First-principles data

formula	system	functional	remark	shorter of the two Si-O distances involved in the reaction at the transition state [angstrom]	larger reactive Si-O separation at the transition state [angstrom]	shorter of the two Hf-O distances involved in the reaction at the transition state [angstrom]	larger reactive Hf-O separation at the transition state [angstrom]
amorphous SiO2 with 4.1 OH per nm²	reaction O-[C3H9Si]* + Hf(OiPr)4 → O-Hf(OiPr)3* + [C3H9Si]OiPr (Hf(OiPr)4 = tetraisopropoxohafnium) at a full inhibitor layer of (dimethylamino)trimethylsilane (bound by SiMe3(NMe2) + H* → SiC3H9* + C2H7N; 2.8 per nm²), 1.45 nm² cell	r²SCAN+rVV10	an unconfirmed saddle; one patch of a glass that a learned potential made; the slab has a lower form	1.81	2.45	2.02	2.47